Task: estimate the MGGAC result for neutral H at an interstitial site in MgAu<sub>6</sub>Ag (P-6m2) (24-atom cell).
Answer: density of states within about 0.4 eV of the Fermi level 0.272 states/eV per atom

Task: estimate the PBEsol result for a Tl atom occupying a Ga lattice site in Ba<sub>5</sub>Ga<sub>2</sub>Al<sub>3</sub>Sn (P-6m2) (1 in 6).
Answer: density of states within about 0.4 eV of the Fermi level 0.499 states/eV per atom

Q: What does r2SCAN give for ScCu<sub>5</sub> (F-43m)?
A: The density of states within about 0.4 eV of the Fermi level is 0.521 states/eV per atom.

Task: estimate the HSE06 result for an In atom occupying a Sb lattice site in Zr<sub>6</sub>RhSb<sub>2</sub> (P31m) (1 in 6).
Answer: density of states within about 0.4 eV of the Fermi level 0.647 states/eV per atom

Q: What does r2SCAN give for a Ni atom occupying a Pt lattice site (12-fold site) in CaPt<sub>7</sub>Bi<sub>2</sub>P<sub>2</sub> (I4/mmm) (1 in 14)?
A: The density of states within about 0.4 eV of the Fermi level is 0.373 states/eV per atom.

Task: estimate the MS-PBEl result for neutral N at an interstitial site in La<sub>2</sub>Pt<sub>2</sub>Pd<sub>4</sub>B (I4/mmm) (36-atom cell).
Answer: density of states within about 0.4 eV of the Fermi level 0.291 states/eV per atom

Task: estimate the r²SCAN+SOC result for Cd substituting for Sn (site 1 of 8) in AuCuSn2 (P3m1) (1 in 24).
Answer: density of states within about 0.4 eV of the Fermi level 0.329 states/eV per atom

Q: What does PBEsol+SOC give for Cu<sub>5</sub>O<sub>8</sub> (F-43m)?
A: The density of states within about 0.4 eV of the Fermi level is 0.766 states/eV per atom, the largest spin moment on one atom is 0.498 μB and the largest orbital moment on one atom, in size is 0.040 μB.